Simulation summary

r²SCAN run on RuSi2 in Cmce finished: V/N = 14 A^3/atom
r²SCAN run on MoMnP in Pnma finished: V/N = 13 A^3/atom
revTPSS run on Zr5Sb4 in P63/mcm finished: V/N = 22 A^3/atom
r²SCAN run on Zr2CuSi in Pmn21 finished: V/N = 18 A^3/atom